Computed values

Q: What does r²SCAN+D3(BJ) give for C₈H₁₉AlCl₂N₂ [P2₁] (remark: doubtful: the cell isn't fully relaxed)?
A: The hole mass (harmonic mean over directions) is 6.167 m_e.

Task: estimate the PBEsol result for CdMnSe₂ [Cm] (-0.8% biaxial strain in the (001) plane) (remark: doubtful).
Answer: hole mass (harmonic mean over directions) 0.427 m_e